Calculations on an adsorbed tungsten atom on the Si/W-terminated (103) facet of WSi2 in the C11b structure (unreconstructed surface) with PBEsol (remark: not checked against measurements; its lowest form is W on Si's site plus Si adatom; this ideal face wouldn't be stable in equilibrium; may not be converged with the cell's size) yield an effective formation energy, measured from the perfectly stoichiometric bulk crystal at 300 °C of 1.85 eV.
Calculations on the Si adatom on the Si-terminated (101) surface of C11b MoSi2 (unreconstructed, termination with the lowest surface energy) with r2SCAN (remark: not checked against measurements; this ideal face wouldn't be stable in equilibrium; may not be converged with the cell's size) yield an effective formation energy, measured from the perfectly stoichiometric bulk crystal at 300 °C of -0.56 eV.